First-principles data

| Compound | Symmetry | Case | Theory | Remark | Calculated bandgap with any defect states taken into account [eV] |
|---|---|---|---|---|---|
| Si | Fd-3m | cleavage through a sheet of interstitial H in the (111) plane, 1 H per 4 primitive in-plane unit cells (planar density 1.95 × 10¹⁴ cm⁻²), electrically neutral cell, fracture plane between layers 2.36 Å apart, H inside the crystal before fracture | r2SCAN meta-GGA | may be of another magnetic state; on a k-mesh that may miss the band edges | 0.00 |